{"formula": "otherwise H-covered Si(110)", "case": "band of the bend of SiH bonded to three Si (4 modes per cell) at the reacting site before the step SiH3* → SiH* + H2(g) (at two bonded surface atoms (Ge-SiH3 and Ge-H)), 1.3 nm² cell", "xc": "DFT (PBEsol)", "remark": "not checked against measurements; rough, from few k-points", "I_IR per cell (in-plane, x + y) [km/mol]": 1000}